DFT-r2SCAN gives NiSe₄Y₅ (I4/m, No. 87) a volume per atom of 23.9 Å³ per atom.
DFT-PBEsol gives a neutral Rh-on-Cu antisite (next to 8 Cu, 2 Pd and 2 Rh) in RhPdCu6 (P4/mmm) (32-atom cell, from the pure elements) a defect formation energy of 0.41 eV.
DFT-r2SCAN gives germanium replacing silicon (Ge(Si)) in CNSi₂Ti₄ (P-3m1, No. 164) (1 in 8) a substitution energy E_sub of 0.00 eV.
r2SCAN+D3(BJ) gives a 2D form of BiHO₆Se₂ (Cc, No. 9) (1 layer) (remark: doubtful) an ionization energy of 6.23 eV.